Calculated properties

ScMg2Au in Cmcm, No. 63 by r²SCAN -> formation energy -0.46 eV/atom
Ba12Sr6Mg in R-3, No. 148 by r²SCAN -> formation energy 0.03 eV/atom
Y4GeTe2Se in P2/m by r2SCAN+rVV10 -> formation energy -1.67 eV/atom
BaAuAlSn2 in I4mm by r²SCAN -> formation energy -0.57 eV/atom
SrCa3IrO6 in C2, No. 5 by r²SCAN -> formation energy -2.58 eV/atom
YbWF6 in P-1, No. 2 by r2SCAN+U -> formation energy -3.30 eV/atom
NiPdAs4 in P21/c by r²SCAN -> formation energy -0.29 eV/atom
K3TlI4 in I4/mmm, No. 139 by r2SCAN+rVV10 -> formation energy -1.45 eV/atom
Na4PdGeO6 in C2, No. 5 by r²SCAN -> formation energy -1.58 eV/atom
MgAg2In2 in P-3m1, No. 164 by r²SCAN -> formation energy -0.13 eV/atom
Ni4Sb in I4/m, No. 87 by r²SCAN -> formation energy -0.05 eV/atom
SrI2·6H2O in P321, No. 150 by r2SCAN+rVV10 -> formation energy -1.23 eV/atom; vs experiment: formation enthalpy -571.2 kcal/mol for SrI2(H2O)6 (single crystal, 298 K)